| Compound | Space group | Case | Method | Remark | Result |
|---|---|---|---|---|---|
| fluorine-on-oxygen substitutional defect in InGaZnO4 (amorphous, 270 K/ps cooling) | - | original local environment of the O site: 1 Ga at 1.83 Å, 1 Zn at 2.02 Å, 2 In at 2.14 and 2.21 Å | HISS | a learned potential made the glass; not checked against measurements; one site in one model; includes a lasting rearrangement of the glass | transition level ε(+/-) measured down from the CBM -0.45 eV |
| elementary step *CH2NH → *CHNH + *H on the Ni/Si-terminated (010) facet of NiSi in the cell setting with b < a < c | - | - | rev-vdW-DF2 | not checked against measurements | ΔE_rxn (species adsorbed separately) 0.32 eV |
| short-circuited RuO2(101)/wz-ZnO(0001)/RuO2(101) heterostructure with each electrode terminated by its O plane | - | 8 cation planes thick, rutile RuO2 strained to fit the film, abrupt single-domain model | PBEsol on r2SCAN+rVV10 geometries | the same calculation in HSE06 missed its lab check; carriers spilled into the film in r2SCAN+rVV10, so barriers and fields reflect a pinned band edge, not the interface | φBn at the interface where P points from the electrode into the film 0.47 eV; electron injection barrier at the electrode to which the polarization points -0.59 eV; hole barrier Φh at the interface with negative bound polarization charge 0.24 eV; Φp (P pointing toward the interface) 1.31 eV |
| NbF5 + C2H4 dissociation channel of the isolated NbF5(C2H4) molecule | - | - | r2SCAN-D4//ωB97X-D3(BJ) | not checked against measurements | BDE at 0 K 0.36 eV |
| RuCp2 adsorbed on α-cristobalite SiO2(101) with 4.9 single silanols per nm² | - | intact molecule, surface coverage 0.61 nm^-2 | ωB97M-V//r2SCAN+rVV10 | the same calculation in r2SCAN+rVV10 missed its lab check | ΔE_ads (negative means binding) -0.85 eV |
| reaction Ti(HN(CH3)2)(N(CH3)2)2(NH2)(Cp)* → Ti(N(CH3)2)2(NH2)(Cp)* + HN(CH3)2* on N/Ti-terminated TiN(100) | - | - | r2SCAN+rVV10//rev-vdW-DF2 | this method puts whole depositions too far uphill | ΔE_rxn (species adsorbed separately) -1.53 eV |
| pristine (110) facet of W | - | ordered monolayer of the phosphonic acid C6H7O3P (R-PO(OH)2 → RPO3H* + ½ H2, R = phenyl), grafting density 4.72 molecules/nm², 2 per simulation cell | rev-vdW-DF2 | - | mean number of surface anchoring bonds 3 per molecule; average distance from the adsorbate's O to the surface W atoms it is bonded to 2.27 Å |
| gas-phase reaction As(OiPr)3 + H2O → As(OH)(OiPr)2 + iPrOH | - | - | PBE0-D3(BJ) | not checked against measurements | molar enthalpy of reaction, Δ_rH_m, at 298 K 3.3 kJ/mol; ΔS_rxn at 298 K and 1 bar 36 J/(mol K) |
| α-Al2O3 | R-3c | C on Al's site next to C on O's site, charge +3, atom: C with 3 O at 1.38 to 1.52 Å and 1 C at 1.49 Å, part of the defect | PBEsol ΔSCF on r2SCAN geometries | such values missed their lab check; less sure, as charge may have moved towards the hole | ΔEB(C 1s) relative to C_Al (q = +1) -0.47 eV |
| an adatom of S on free-standing monolayer 2H-WS2 | - | - | HSE06 | such values missed their lab check | transition level ε(0/-) measured from the VBM 2.75 eV; transition level ε(0/-) measured down from the CBM -0.39 eV; (0/-1) charge transition level relative to the vacuum level -3.36 eV |
| amorphous HfO2 with 6.7 F/nm² | - | reaction HfCl2* + F* + HCl(g) → HfCl3* + HF(g) at a top Hf atom (originally bonded to 5 F and 1 O), 1.19 nm^2 surface supercell | RPBE//r2SCAN+rVV10 | not checked against measurements; a state may be metastable; one patch of a glass that a learned potential made; the surface is metastable, as it has a lower form | ΔE_uptake of the ligand 0.37 eV |
| the product complex of the gas-phase protolysis Ti(N(CH3)2)4 + HCOOH → Ti(N(CH3)2)3(HCOO) + HN(CH3)2 | - | singlet | ωB97X-D3(BJ) | - | r(H–N) for the bond made in the reaction 1.01 Å; Mayer bond order (MBO) of the H–N bond created during the reaction 0.94 |